DFT results

We ran RPBE at r2SCAN's lattice on F on O's site next to N on O's site in rutile GeO2 in P42/mnm (charge 0, C2v symmetry) and found that its interatomic distance d_N–Ge from the defect N, averaged over 3 adjacent Ge atoms is 1.818 angstrom and its smallest bond length r(F–Ge) at the defect centre is 1.981 angstrom.